Simulation summary

two-Si-coordinated N dangling bond near the interface of nitrogen-incorporated SiO2 on Si0.75Ge0.25(110) strained to match Si, 0.3 Å into the amorphous SiO2 from interface 2, total charge 0, reaction: N-H → bare N + H on a nearby anion | r2SCAN (remark: one path at one site in one model; only H's modes are counted, with one too many at the saddle; not checked against measurements) | zero-point vibrational energy (ZPVE) correction to the forward barrier height, with H: -0.110 eV | zero-point energy contribution to the forward reaction barrier for deuterium: -0.078 eV | zero-point energy correction to the reverse barrier for hydrogen: -0.099 eV | zero-point energy correction to the reverse barrier for deuterium: -0.070 eV | zero-point vibrational energy (ZPVE) correction to the energy of reaction, with H: -0.011 eV | ZPE correction to the reaction energy (D): -0.008 eV